Computed values

CCSD(T)//ωB97X-D3(BJ) gives the gas-phase dissociative ionization e⁻ + AlCl(NMe2) → AlCl + NMe2⁺ + 2 e⁻ (remark: not checked against measurements; a ground state's spin is unsure; the ion is taken intact, though it has a lower isomer) a thermodynamic threshold (T = 0 K) of 10.87 eV.
PBE0-D3(BJ) gives gaseous NF2Cl a distance from the central N to the ligand F atom of 1.370 Å, a distance from the central N to the ligand Cl atom of 1.753 Å, a q_IAO of the central N of 0.29 e and a net Bader charge on the N center of 0.52 e.